First-principles data

At the DFT-HSE06 level, the (100) surface plane of Ba₂PdPH (space group P2₁/m) (13.0 Å film) shows a separation of the film's two opposite outermost atomic planes of 11.33 Å and a shortest interatomic distance of 1.745 Å.
According to DFT-HSE06, the (11-20) surface of Rb2MgFeH6 (space group P-3m1) (9.0 Å film) has a separation of the film's two opposite outermost atomic planes of 8.155 Å and a shortest interatomic distance of 1.631 Å.
At the DFT-HSE06 level, the (010) surface plane of Rb₂HOBr (space group P2₁/m) (4.4 Å film) shows a separation of the film's two opposite outermost atomic planes of 3.252 Å and a shortest interatomic distance of 0.957 Å.
At the DFT-r2SCAN level, the (112̄0) surface plane of YAgAl (space group P6̄m2) (6.9 Å film) (remark: doubtful: the cells may differ in a second way, such as a distortion that only some of them made, so their differences needn't come from the stated change) shows a separation of the film's two opposite outermost atomic planes of 4.696 Å.
According to DFT-r2SCAN, the (101̄0) surface plane of Ni₂H (space group P3̄m1) (10.9 Å film) has a separation of the film's two opposite outermost atomic planes of 9.745 Å and a shortest interatomic distance of 1.729 Å.
At the DFT-r2SCAN level, the (010) surface of FrAsH (space group C2/m) (11.5 Å film) shows a separation of the film's two opposite outermost atomic planes of 8.997 Å and a shortest interatomic distance of 1.540 Å.
At the DFT-HSE06 level, the (001) surface plane of CsPO₂H₂ (space group Pnma) (11.9 Å film) shows a separation of the film's two opposite outermost atomic planes of 11.55 Å and a shortest interatomic distance of 1.420 Å.